First-principles data

GaIr$_{4}$Mn$_{3}$ in #47 was studied in DFT-r2SCAN, where its log moment slope with log volume equals 0.37 and its hydrostatic bulk modulus equals 234 GPa. Rb$_{2}$N$_{2}$F in #12 was studied in DFT-r2SCAN, where its nearest neighbours (N–N) equals 1.17 Å and its nearest neighbours (Rb–F) equals 2.83 Å.